DFT results

Calculations on AgYBaO₃ in P2₁/m with r²SCAN yield a B/G of 4.39, a speed of longitudinal sound waves of 4.56 km/s, a transverse speed of sound of 1.91 km/s, an average sound velocity of 2.16 km/s, a Debye temperature T_D of 243 K and a κ_ph,min of 0.66 W m⁻¹ K⁻¹. Calculations on Rh₂NbTi₅ in I4/mmm with r²SCAN (remark: metallic, and in good metals electrons carry most of the heat) yield a B/G of 2.62, a speed of longitudinal sound waves of 5.85 km/s, a transverse speed of sound of 2.94 km/s, an average sound velocity of 3.30 km/s, a Debye temperature T_D of 392 K and a κ_ph,min of 1.0 W m⁻¹ K⁻¹. Calculations on Mg2PdSi2 in P4/mbm with r²SCAN (remark: metallic, and in good metals electrons carry most of the heat) yield a B/G of 3.57, a speed of longitudinal sound waves of 5.66 km/s, a transverse speed of sound of 2.56 km/s, an average sound velocity of 2.88 km/s, a Debye temperature T_D of 336 K and a κ_ph,min of 0.92 W m⁻¹ K⁻¹. With r²SCAN, we obtain for ordered Zr₀.₆Ti₀.₄ in C2/c (remark: metallic, and in good metals electrons carry most of the heat) a B/G of 2.64, a speed of longitudinal sound waves of 5.09 km/s, a transverse speed of sound of 2.55 km/s, an average sound velocity of 2.86 km/s, a Debye temperature T_D of 309 K and a κ_ph,min of 0.75 W m⁻¹ K⁻¹. Calculations on Pd₃LaBa₄O₁₂ in C2/m with r²SCAN (remark: metallic, and in good metals electrons carry most of the heat) yield a B/G of 2.86, a speed of longitudinal sound waves of 4.82 km/s, a transverse speed of sound of 2.36 km/s, an average sound velocity of 2.65 km/s, a Debye temperature T_D of 317 K and a κ_ph,min of 0.86 W m⁻¹ K⁻¹. With r²SCAN, we obtain for LaCF in C2/m (remark: metallic, and in good metals electrons carry most of the heat) a B/G of 2.15, a speed of longitudinal sound waves of 5.07 km/s, a transverse speed of sound of 2.72 km/s, an average sound velocity of 3.03 km/s, a Debye temperature T_D of 354 K and a κ_ph,min of 0.90 W m⁻¹ K⁻¹. Calculations on Rh₂La₃ in R-3 with r²SCAN (remark: metallic, and in good metals electrons carry most of the heat) yield a B/G of 5.00, a speed of longitudinal sound waves of 3.05 km/s, a transverse speed of sound of 1.21 km/s, an average sound velocity of 1.37 km/s, a Debye temperature T_D of 137 K and a κ_ph,min of 0.34 W m⁻¹ K⁻¹. With r²SCAN+rVV10, we obtain for C₇H₂AgI₃O₂ in P2₁/c a B/G of 1.87, a speed of longitudinal sound waves of 2.64 km/s, a transverse speed of sound of 1.48 km/s, an average sound velocity of 1.64 km/s, a Debye temperature T_D of 189 K and a κ_ph,min of 0.47 W m⁻¹ K⁻¹. With r²SCAN, we obtain for Sr2YAlS5 in Cmc21 a B/G of 1.81, a speed of longitudinal sound waves of 4.94 km/s, a transverse speed of sound of 2.79 km/s, an average sound velocity of 3.10 km/s, a Debye temperature T_D of 320 K and a κ_ph,min of 0.70 W m⁻¹ K⁻¹. Calculations on Bi₂Rh₂NbY in Pmn2₁ with r²SCAN yield a B/G of 2.29, a speed of longitudinal sound waves of 4.30 km/s, a transverse speed of sound of 2.26 km/s, an average sound velocity of 2.53 km/s, a Debye temperature T_D of 267 K and a κ_ph,min of 0.62 W m⁻¹ K⁻¹. With r²SCAN, we obtain for BaBr2·2H2O in C2/c a B/G of 2.10, a speed of longitudinal sound waves of 3.46 km/s, a transverse speed of sound of 1.87 km/s, an average sound velocity of 2.08 km/s, a Debye temperature T_D of 246 K and a κ_ph,min of 0.63 W m⁻¹ K⁻¹. With r²SCAN, we obtain for CuIr₄Y₂P₃ in P-4m2 (remark: metallic, and in good metals electrons carry most of the heat) a B/G of 2.81, a speed of longitudinal sound waves of 5.10 km/s, a transverse speed of sound of 2.51 km/s, an average sound velocity of 2.81 km/s, a Debye temperature T_D of 332 K and a κ_ph,min of 0.89 W m⁻¹ K⁻¹. With r²SCAN, we obtain for Zn₅AuPt₄ in P4/mmm (remark: metallic, and in good metals electrons carry most of the heat) a B/G of 3.11, a speed of longitudinal sound waves of 4.13 km/s, a transverse speed of sound of 1.96 km/s, an average sound velocity of 2.20 km/s, a Debye temperature T_D of 269 K and a κ_ph,min of 0.75 W m⁻¹ K⁻¹. With r²SCAN+rVV10, we obtain for Sr2CoRuSi2 in P-4m2 (remark: metallic, and in good metals electrons carry most of the heat) a B/G of 1.20, a speed of longitudinal sound waves of 4.20 km/s, a transverse speed of sound of 2.64 km/s, an average sound velocity of 2.90 km/s, a Debye temperature T_D of 301 K and a κ_ph,min of 0.64 W m⁻¹ K⁻¹. Calculations on W₂Mn₂LaSr₃O₁₂ in P1 with r²SCAN+U yield a B/G of 2.31, a speed of longitudinal sound waves of 5.73 km/s, a transverse speed of sound of 3.00 km/s, an average sound velocity of 3.36 km/s, a Debye temperature T_D of 425 K and a κ_ph,min of 1.2 W m⁻¹ K⁻¹. With r²SCAN, we obtain for Ba₃Ge₆O₁₂N₂ in P-3 a B/G of 2.19, a speed of longitudinal sound waves of 4.58 km/s, a transverse speed of sound of 2.44 km/s, an average sound velocity of 2.73 km/s, a Debye temperature T_D of 328 K and a κ_ph,min of 0.86 W m⁻¹ K⁻¹. Calculations on MgCN2 in R-3m with r²SCAN yield a B/G of 3.46, a speed of longitudinal sound waves of 7.73 km/s, a transverse speed of sound of 3.53 km/s, an average sound velocity of 3.98 km/s, a Debye temperature T_D of 535 K and a κ_ph,min of 1.7 W m⁻¹ K⁻¹. With r²SCAN+rVV10, we obtain for C12H15ClO3 in P-1 a B/G of 1.96, a speed of longitudinal sound waves of 3.98 km/s, a transverse speed of sound of 2.19 km/s, an average sound velocity of 2.45 km/s, a Debye temperature T_D of 353 K and a κ_ph,min of 1.1 W m⁻¹ K⁻¹. With r²SCAN, we obtain for Pt₂ScSi in Cmcm (remark: metallic, and in good metals electrons carry most of the heat) a B/G of 2.42, a speed of longitudinal sound waves of 4.92 km/s, a transverse speed of sound of 2.54 km/s, an average sound velocity of 2.84 km/s, a Debye temperature T_D of 337 K and a κ_ph,min of 0.88 W m⁻¹ K⁻¹. With r²SCAN, we obtain for Ga₂CoZr in Cmcm (remark: metallic, and in good metals electrons carry most of the heat) a B/G of 1.94, a speed of longitudinal sound waves of 5.64 km/s, a transverse speed of sound of 3.12 km/s, an average sound velocity of 3.48 km/s, a Debye temperature T_D of 418 K and a κ_ph,min of 1.1 W m⁻¹ K⁻¹. With r²SCAN, we obtain for cubic Y₃KF₁₀ a B/G of 2.04, a speed of longitudinal sound waves of 6.03 km/s, a transverse speed of sound of 3.28 km/s, an average sound velocity of 3.66 km/s, a Debye temperature T_D of 455 K and a κ_ph,min of 1.2 W m⁻¹ K⁻¹. With r²SCAN, we obtain for inverse spinel Mg2TiO4 in Imma a B/G of 2.02, a speed of longitudinal sound waves of 8.65 km/s, a transverse speed of sound of 4.72 km/s, an average sound velocity of 5.26 km/s, a Debye temperature T_D of 711 K and a κ_ph,min of 2.1 W m⁻¹ K⁻¹. In experiments on Mg2TiO4 (spinel, Fd-3m), the longitudinal speed of sound is 8.48 km/s (polycrystal) and the transverse speed of sound is 4.67 km/s (polycrystal). With r²SCAN, we obtain for Co₂FeTi₃ in P4/mmm (remark: metallic, and in good metals electrons carry most of the heat) a B/G of 1.69, a speed of longitudinal sound waves of 6.36 km/s, a transverse speed of sound of 3.66 km/s, an average sound velocity of 4.06 km/s, a Debye temperature T_D of 510 K and a κ_ph,min of 1.4 W m⁻¹ K⁻¹. With r²SCAN, we obtain for Al₁₁FeLa in C2/m (remark: metallic, and in good metals electrons carry most of the heat) a B/G of 1.78, a speed of longitudinal sound waves of 6.38 km/s, a transverse speed of sound of 3.62 km/s, an average sound velocity of 4.02 km/s, a Debye temperature T_D of 467 K and a κ_ph,min of 1.1 W m⁻¹ K⁻¹. With r²SCAN+rVV10, we obtain for C₁₇H₂₂N₂O₂ in P1 a B/G of 2.44, a speed of longitudinal sound waves of 4.27 km/s, a transverse speed of sound of 2.20 km/s, an average sound velocity of 2.46 km/s, a Debye temperature T_D of 363 K and a κ_ph,min of 1.2 W m⁻¹ K⁻¹. With r²SCAN+rVV10, we obtain for Y₈CAs₃Te₄ in R-3m (remark: metallic, and in good metals electrons carry most of the heat) a B/G of 1.53, a speed of longitudinal sound waves of 4.99 km/s, a transverse speed of sound of 2.95 km/s, an average sound velocity of 3.27 km/s, a Debye temperature T_D of 330 K and a κ_ph,min of 0.70 W m⁻¹ K⁻¹. With r²SCAN, we obtain for Hf3TiFe4 in P4/mmm (remark: metallic, and in good metals electrons carry most of the heat) a B/G of 1.81, a speed of longitudinal sound waves of 5.05 km/s, a transverse speed of sound of 2.85 km/s, an average sound velocity of 3.17 km/s, a Debye temperature T_D of 385 K and a κ_ph,min of 1.0 W m⁻¹ K⁻¹. Calculations on Sn₂MgY₆S₁₄ in P3 with r²SCAN yield a B/G of 1.99, a speed of longitudinal sound waves of 5.12 km/s, a transverse speed of sound of 2.81 km/s, an average sound velocity of 3.13 km/s, a Debye temperature T_D of 332 K and a κ_ph,min of 0.76 W m⁻¹ K⁻¹. With r²SCAN, we obtain for Ca₂SrBa₄ in R-3m (remark: metallic, and in good metals electrons carry most of the heat) a B/G of 1.51, a speed of longitudinal sound waves of 2.58 km/s, a transverse speed of sound of 1.53 km/s, an average sound velocity of 1.70 km/s, a Debye temperature T_D of 132 K and a κ_ph,min of 0.21 W m⁻¹ K⁻¹. Calculations on Co2Ni3 in R-3m with r²SCAN (remark: metallic, and in good metals electrons carry most of the heat) yield a B/G of 2.15, a speed of longitudinal sound waves of 6.25 km/s, a transverse speed of sound of 3.35 km/s, an average sound velocity of 3.74 km/s, a Debye temperature T_D of 508 K and a κ_ph,min of 1.5 W m⁻¹ K⁻¹. With r²SCAN, we obtain for RuZr₃ in P4/mmm (remark: metallic, and in good metals electrons carry most of the heat) a B/G of 2.08, a speed of longitudinal sound waves of 5.10 km/s, a transverse speed of sound of 2.76 km/s, an average sound velocity of 3.08 km/s, a Debye temperature T_D of 337 K and a κ_ph,min of 0.80 W m⁻¹ K⁻¹. With r²SCAN, we obtain for GaAuRh₂ in P4/mmm (remark: metallic, and in good metals electrons carry most of the heat) a B/G of 2.86, a speed of longitudinal sound waves of 4.66 km/s, a transverse speed of sound of 2.27 km/s, an average sound velocity of 2.56 km/s, a Debye temperature T_D of 311 K and a κ_ph,min of 0.86 W m⁻¹ K⁻¹.